| formula | symmetry | functional | magnetic moment [μB/atom] |
|---|---|---|---|
| LaAcAg2As4 | Cm | r²SCAN+rVV10 | 0.00 |